{"compound": "ordered AlP0.5As0.5", "space_group": "Cc", "method": "GFN1-xTB (tight binding)", "mean atomic volume [Å³ per atom]": 21}
{"compound": "AlGaYN3", "space_group": "Imm2", "method": "GGA-PBE", "electron effective mass m* [m_e]": 0.18}